Formula & Symmetry & Theory & Energy of formation [eV per atom] \\
\hline
hexagonal AcF$_3$ & P6$_3$/mmc, No. 194 & DFT-r2SCAN & -4.57 \\
monoclinic LiCuAlBS$_4$ & Pc, No. 7 & DFT-r2SCAN & -0.94 \\